Computed values

When BaSrGa4O8 in Imm2, #44 is calculated with r²SCAN, the electron mass (along c) is 0.35 m_e, the electron mass (along b) is 0.37 m_e and the electron mass (along a) is 0.42 m_e.
We ran r²SCAN on Ca2Bi2O5 in P21/c, #14 and found that its bulk over shear modulus is 2.00, its longitudinal sound speed is 3.84 km/s, its transverse sound speed is 2.10 km/s, its mean sound speed is 2.34 km/s, its Debye temperature is 278 K and its minimum lattice thermal conductivity is 0.71 W/(m K).